Simulation summary

| formula | symmetry | functional | result |
|---|---|---|---|
| Cs$_3$AgF$_5$ | P4/mbm | DFT-HSE06 | computed smallest valence-to-conduction band separation at the same k-point 3.22 eV |
| KBi(SO$_4$)Cl$_2$ | P2$_1$2$_1$2$_1$ | r2SCAN shifted to the HSE06 gap + spin-orbit coupling | direct optical absorption onset E$_{onset}$ at 1 μm⁻¹ 4.41 eV; computed offset of the absorption onset above the band gap 0.10 eV; direct optical absorption onset E$_{onset}$ at 10 μm⁻¹ 4.47 eV; α$_{dir}$(589 nm) 0.00 per μm; η$_{max}$ of an ideal 0.5 μm thick solar cell (direct transitions only) 0.0 % |